HISS gives a defect pair of a lutetium atom occupying a hafnium lattice site and a vacant oxygen site in baddeleyite-type HfO2 (on the O site with 3 Hf neighbours at a mean 2.08 Å, net spin 1 μB at charge 0 and 0 μB at charge -1) (remark: the host also self-traps holes; such values missed their lab check) a classical (Franck-Condon) emission energy for radiative hole capture at charge -1 of 4.14 eV and a vertical optical transition energy for hole ionization at q = 0 of 6.18 eV.